DFT results

formula, space group, system, method, N(E) within ~0.4 eV of E_F [states/eV per atom]
BaYZn2Ge2 (barium yttrium zinc germanide), P63/mmc, "substitutional Al impurity at the Zn site, 1 of 12 replaced", DFT-PBEsol, 0.514